{"formula": "Ce2TeS", "sg": "P4/mmm", "case": "+1% biaxial strain in the (100) plane", "xc": "PBEsol", "theoretical band-gap energy [eV]": 0.00}
{"formula": "PbSnNCl", "sg": "R3m", "xc": "PBE+D3", "theoretical band-gap energy [eV]": 0.00}
{"formula": "MgSb₂", "sg": "Amm2", "xc": "PBEsol", "theoretical band-gap energy [eV]": 0.00}
{"formula": "W₃MoSe₅Te₃", "sg": "P3m1", "case": "-0.5% biaxial strain in the (0001) plane", "xc": "r2SCAN+rVV10", "theoretical band-gap energy [eV]": 0.23}